- CuAgAl2Se4 [I-4]: HSE06 (remark: doubtful: it includes the strain energy of another functional's geometry) energy of mixing from AgAlSe2 and CuAlSe2 in the I-42d structure 9.645 meV/atom